Computed values

## the aqueous cleavage of the Si-O bond of Si(OH)2F-OSi(OH)3 (a cluster model of SiO2) by water, 2 further explicit waters, in pure water, associative path
ωB97M-V/SMD//B3LYP-D4 results
remark: this method missed its lab check
Gibbs energy of the product complex relative to the separated reactants (25 °C): 19.9 kJ/mol

## cleavage of the Si–O bond by aqueous HF<sub>2</sub>⁻ in the Si(OSiH<sub>3</sub>)F<sub>2</sub>-OSiH<sub>3</sub> cluster model of SiO<sub>2</sub>, +1 explicit H2O, [etchant] = 1 M, associative route
ωB97M-V/SMD//B3LYP-D4 results
remark: this method missed its lab check; with so few waters the separated reactants lie too high, so the etchant seems too reactive
Gibbs energy of the product complex relative to the separated reactants (25 °C): -13.9 kJ/mol